According to r²SCAN, trigonal Ru2Co5Cu5 (#156) has a density of states within about 0.4 eV of the Fermi level of 0.689 states/eV per atom, a spin polarisation near the Fermi level of -20.10 % and a largest spin moment on one atom of 1.924 μB.
At the HSE level, the (10-11) surface of Pt3Te2 (R32) (14.1 Å film) shows a work function of 4.62 eV.
At the PBEsol+DMFT level, tetragonal DyNi2Ge2 (#139) shows a largest lasting moment of a d shell in the paramagnet of 0.078 μB, a largest instantaneous moment of a d shell of 0.988 μB and a mass enhancement of the quasiparticles of 1.216.
At the r²SCAN level, neutral Xe at an interstitial site in orthorhombic CsGdZnTe3 (#63) (36-atom cell) shows a net spin moment of the cell of 42 μB and a largest spin moment on one atom of 7.045 μB.